Simulation summary

isolated Zn adatom on TiN(111) with F adsorbed at full coverage on the would-be N sites of the next layer
functional: r2SCAN+rVV10
remark: an idealized termination
distance to the nearest F atom (at the easiest hop's saddle): 3.26 Å
height above the clean surface's outermost atom (at the easiest hop's saddle): 2.93 Å
Bader charge (at the easiest hop's saddle): 0.04 e
magnitude of its Hirshfeld spin moment (at the easiest hop's saddle): 0.00 μB